Simulation summary

| Crystal | Case | Theory | Remark | Cl–Si stretching force constant for the 2 nearest Si neighbors [eV/Å²] | k_stretch(Cl–Si) for the 3rd–4th nearest Si [eV/Å²] |
|---|---|---|---|---|---|
| diamond cubic elemental silicon | chlorine in an interstitial position, charge +1 | DFT (r2SCAN) | rough, as an atom is too loosely held to be harmonic | 8.7 | 2.4 |